Task: estimate the r2SCAN result for the (-121) surface of Ti6Ni5Ga in P-1.
Answer: WF 4.21 eV